{"formula": "Ge2SiZr", "sg": "R3m", "xc": "PET-MAD-S 1.6 (machine-learned potential)", "volume [Å³ per atom]": 25}
{"formula": "HfO4Sn", "sg": "Cmmm", "xc": "GW (G0W0@PBE)", "calculated min. direct gap [eV]": 4.051}
{"formula": "Heusler AlFe2V", "case": "-4.5% uniaxial strain along [001]", "xc": "PET-OMat-S (machine-learned potential)", "volume [Å³ per atom]": 11}
{"formula": "Bi3Sn3Th2", "sg": "R-3m", "case": "-3% uniaxial strain along [0001]", "xc": "PET-OMat-S (machine-learned potential)", "strain energy [meV/atom]": 6.643, "axial stress under uniaxial loading (tensile positive) [GPa]": -2.432}